DFT results

| crystal | symmetry | case | functional | remark | result |
|---|---|---|---|---|---|
| tetragonal Nb5In | #123 | neutral vacant In site (Va_{In}), 24-atom supercell | r2SCAN+D3(BJ)-ATM | - | density of states within about 0.4 eV of the Fermi level 0.883 states/eV per atom |
| cubic ordered BaTa0.5Nb0.5O3 | #225 | - | PBEsol+DMFT | - | largest lasting moment of a d shell in the paramagnet 0.376 μB; largest instantaneous moment of a d shell 1.585 μB |
| Sc2N | - | (001) slab, ca. 7 Å thick, outermost scandium exchanged for gallium | DFT-LDA | - | density of states within about 0.2 eV of the Fermi level 0.378 states/eV per atom |
| (101)-oriented tetragonal Mg5Pt3 surface | #140 | 4.7 Å thick film | r2SCAN+SOC | doubtful | density of states within about 0.2 eV of the Fermi level 0.391 states/eV per atom |
| (100)-oriented tetragonal SrAuCuGe2 surface | #119 | 10.9 Å thick film | DFT (r2SCAN) | - | mean distance to the nearest neighbour 2.659 Å; distance between the film's outermost nuclei 9.296 Å; shortest distance between two atoms 2.476 Å |
| InCuFe2Se4 | I-42m | Cd substituting for In, 1 in 4 | DFT (r2SCAN) | doubtful | net spin moment of the cell 0.002 μB; largest spin moment on one atom 3.360 μB |
| rhombohedral Ti2NbMo3N6 | #146 | Zr incorporated on the Ti sublattice (Zr_{Ti}) (site 1 of 2), 1 of 8 replaced | PET-MAD-S 1.6 (machine-learned potential) | - | substitution energy 0.23 eV |
| trigonal ordered Zr0.5Ti1.5CS | #156 | neutral vacant Zr site (Va_{Zr}), 32-atom cell, μi = μi(pure element) | AM05 | doubtful: it includes the strain energy of another functional's geometry | formation energy 5.07 eV |